Computed values

crystal  case  method  Δz of O from the topmost clean-surface atoms (positive outward) [Å]  r(O–nearest Rh) [Å]  nearest-neighbor O–O distance between this atom and the rest of the layer [Å]  AIM atomic charge q_O [e]
adatom of oxygen on the (100)-oriented rhodium surface  oxygen overlayer of 5.2 atoms/nm² (3 per cell), most loosely bound atom at its most stable binding site, others left adsorbed  rev-vdW-DF2  1.33  1.88  2.94  -0.67